Simulation summary

| crystal | theory | valence-band offset (film minus the substrate) [eV] | conduction-band offset (film minus the substrate) [eV] |
|---|---|---|---|
| potassium tetrafluoroaluminate (001)/BiGaO3(100) interface | r²SCAN+rVV10 with HSE06 band edges | -2.99 | 3.77 |
| Fd-3m ZnGa2O4(110) on P-62m SrP(10-10) | r²SCAN+rVV10 with HSE06 band edges | -3.60 | -0.317 |